monoclinic Cs2ZnSbH (space group P2_1/m) / DFT (r2SCAN) (remark: doubtful) / conduction-band effective mass: 0.79 m_0
tetragonal NiRu<sub>4</sub>Hf<sub>5</sub> (space group P4/mmm) / WC / electronic density of states near the Fermi level (within about 0.2 eV): 0.608 states/eV per atom
Sn<sub>2</sub>O<sub>3</sub>, bismuth substitutional on tin (Bi<sub>Sn</sub>) (6-fold site) in a sheet, substitution level 1/12 / r2SCAN+D3(BJ)-ATM (remark: doubtful) / ionization potential: 5.8 eV
orthorhombic TiLiNO (space group Pmmn), neutral titanium-on-lithium antisite defect (Ti<sub>Li</sub>), 32-site supercell, all Δμ = 0 relative to the elemental phases / DFT (r2SCAN) (remark: doubtful: it includes the strain energy of another functional's geometry) / energy of formation: -1.0 eV
tetragonal Zr<sub>2</sub>O (space group P4<sub>2</sub>/mnm), (001) slab, 6.5 Å slab / DFT (PBEsol) / γ<sub>surf</sub>: 2.0 J m-2
copper(II) tetracyanoborate, P on the N site (site 1 of 3) in a sheet, 1 in 8 / hybrid DFT (HSE06) / theoretical maximum gap around the Fermi energy: 3.597 eV / theoretical energy gap between occupied and unoccupied states: 3.597 eV / total magnetization of the cell: 1 μ_B / largest atomic spin magnetic moment: 0.814 μ_B
ZrCoSi2 (space group Immm), Nb substituting for Zr (14-fold site), 1 in 8 / DFT (r2SCAN) / electronic density of states near the Fermi level (within about 0.4 eV): 0.355 states/eV per atom
Ta3Nb4C3N4 (space group P3m1) / DFT (PBEsol) / ΔE<sub>f</sub>: -0.9 eV per atom
Sc16S8AsSe15 (space group C2) / DFT (r2SCAN) / unit-cell edge length a: 16.62 Å / unit-cell parameter b: 11.57 Å / c lattice constant: 12.37 Å
monoclinic CuMg<sub>5</sub>O<sub>6</sub> (space group C2/m), iron substitutional on copper (Fe<sub>Cu</sub>), substitution level 1/4 / r2SCAN+rVV10 / substitution energy: -1.5 eV
tetragonal CoNb<sub>4</sub>As (space group P4/mcc), (101) slab, 3.9 Å slab / DFT (r2SCAN) / work function Φ: 4.1 eV
LaAg3Al2 (space group P6/mmm), Au substituting for Ag, 16.7% Au / DFT (PBEsol) / electronic density of states near the Fermi level (within about 0.4 eV): 0.554 states/eV per atom